Computed values

* HfO2 (Pca21), Al on Hf's site next to Sc on Hf's site, charge -1, spin 1/2, about C1 symmetry, nucleus: Sc with 7 O at 2.04 to 2.57 Å, part of the defect, 2.57 Å from the atom with the most spin: DFT-HSE06 (remark: transition-metal guests' couplings missed their lab check; this charge is never the stable one; the electron may be partly the host's own) Fermi contact hyperfine coupling of ⁴⁵Sc -4.76 MHz, ⁴⁵Sc dipolar hyperfine coupling constant T (A∥ = a_iso + 2T) 1.26 MHz
* 4H-SiC, Al_Si-Sc_Si, 4H polytype, charge -1, spin 1/2, on the hexagonal site of Si and the quasi-cubic site of Si, about Cs symmetry, nucleus: Sc with 4 C at 2.09 to 2.17 Å, part of the defect, 2.14 Å from the atom with the most spin: PBEsol on HSE06 geometries (remark: transition-metal guests' couplings missed their lab check) Fermi contact hyperfine coupling of ⁴⁵Sc 14.0 MHz, ⁴⁵Sc dipolar hyperfine coupling constant T (A∥ = a_iso + 2T) 27.5 MHz